First-principles data

- FeHg₂Ti₂ [I4/mmm]: r2SCAN mass density 10.61 g/cm³, energy relative to competing phases 61 meV per atom, energy of cohesion 3.07 eV/atom, total DOS at the Fermi energy 0.66 per eV per atom
- AlB₈Mo₃ [P6/mmm]: r2SCAN mean atomic volume 8.7 A^3/atom
- InLiSSe [P3̄m1]: r2SCAN+rVV10 shear modulus 15 GPa, E-modulus 39 GPa
- OsRu₃Si₄ [Im3̄m]: r2SCAN mean atomic volume 12.4 A^3/atom
- CoNi₃O₆ [Ia3̄]: r2SCAN largest atomic magnetic moment 0.92 μ_B, μ_0M_s 0.38 T, abs(P(EF)) 100 %, energy by which FM order is favored over the best competing order 5 meV per magnetic atom
- Al₂Te₅Zn₂ [P2₁]: HSEsol mean atomic volume 29.5 A^3/atom
- SOD-OZn: r2SCAN mass density 4.67 g/cm³, energy relative to competing phases 102 meV per atom, energy of cohesion 3.69 eV/atom [experiment: OZn (hexagonal (6mm), P63mc): density 5.68 g/cm³ (single crystal); OZn (hexagonal, P63mc): cohesive energy 3.7563 eV per atom (0 K)]
- Ag₂Ba₂HNd₂ [I4̄]: a learned potential, on a structure that the potential relaxed and DFT didn't equilibrium volume V0 from ML force field relaxation only (no DFT relaxation) 29.29 A^3/atom, formation energy from a machine-learning potential on its own relaxed structure without DFT relaxation -0.204 eV/atom, ΔE_MLIP vs. competing phases (MLIP-relaxed, not DFT-relaxed) 76 meV per atom
- ordered Ta₁.₅Nb₀.₅Si [Cmmm], (1 1 2) slab: r2SCAN WF 4.15 eV
- B₄HN₄Na [P2₁/c]: r2SCAN magnetization M 0.00 μB/atom
- Ca₃Pb₂SnTe₆ [C2/m], (1 0 1̄) slab: r2SCAN+rVV10 ionization potential 4.54 eV
- In₂MgS₂Se₂ [R3̄m]: r2SCAN+rVV10 mass density 4.43 g/cm³, energy relative to competing phases 9 meV per atom, energy of cohesion 3.64 eV/atom
- N₁₇Zr₁₆ [R3̄m], (0001) slab: r2SCAN (remark: on (0001), O next to Zr, H to N) E_ads(dissociated H₂O, adjacent fragments, r2SCAN) -1.34 eV
- Hf₇Te₈ [P4mm]: r2SCAN+D4 magnetization M 0.00 μB/atom
- Au₂BeMg₃Pt₃ [P6̄2m], (112̄0) slab: r2SCAN E_surf 1.35 J/m2
- NiSn2Sb [I-42d]: r2SCAN+rVV10 mass density 7.31 g/cm³, energy relative to competing phases 210 meV per atom, energy of cohesion 3.59 eV/atom, total DOS at the Fermi energy 0.38 per eV per atom
- Pb4LaTe5 [I4/mmm]: r2SCAN mass density 7.57 g/cm³, energy relative to competing phases 74 meV per atom, energy of cohesion 3.41 eV/atom, total DOS at the Fermi energy 0.47 per eV per atom
- Ac4Al3CrO12 [Im-3m]: r2SCAN (remark: the magnetic order is undecided) largest atomic magnetic moment 2.36 μ_B, μ_0M_s 0.15 T, energy by which FM order is favored over the best competing order 0.0 meV per magnetic atom
- AgF₁₂Ga₁₁O₁₂ [C2]: HSE06 calculated bandgap 2.58 eV
- CuNbO₄ [I4₁md], V_O (q = 0) defect: r2SCAN vacancy-induced Δμ_tot 0.00 μ_B
- NTi₂Zn [Cmcm]: RPBE (remark: −1.98 eV on another face) CO adsorption energy (RPBE) -1.04 eV
- MoO₂₂V₄W₃ [P1]: r2SCAN+rVV10 formation energy per atom -2.36 eV/atom
- BFePt [Cmcm]: r2SCAN mean atomic volume 10.9 A^3/atom
- HfO₆SiSr₂ [Fm3̄m]: HSE06 calculated bandgap 5.99 eV
- Br₂CuOY [P4/nmm]: r2SCAN mass density 4.97 g/cm³, energy relative to competing phases 22 meV per atom, energy of cohesion 4.77 eV/atom
- Cl₄HgMg₃S₂ [C2/m]: r2SCAN formation energy per atom -1.67 eV/atom
- AgIn₂O₄Rb [P3̄m1]: HSE06 calculated minimum direct band gap 2.91 eV, calculated fundamental gap including spin–orbit effects 1.99 eV
- BiLa₃Se₃ [R3c]: r2SCAN+rVV10 mass density 7.19 g/cm³, energy relative to competing phases 12 meV per atom, energy of cohesion 5.38 eV/atom
- Li2Mg3ZrO6 [C2/m]: HSE06 calculated bandgap 6.05 eV
- Sc4Ta2C5 [P2/m]: r2SCAN (remark: the magnetic order is undecided) largest atomic magnetic moment 0.03 μ_B, μ_0M_s 0.04 T, abs(P(EF)) 31 %
- Ag₂S₄W [I4̄2m]: HSE06 magnetization M 0.00 μB/atom
- HfTiAl2 [I4/mmm], (100) surface: r2SCAN WF 3.96 eV